With HSE06, we obtain for Ag₅Pt₃ (Cmmm, #65) (remark: doubtful: it includes the strain energy of another functional's geometry) an energy relative to the R-3m structure of 42.34 meV/atom.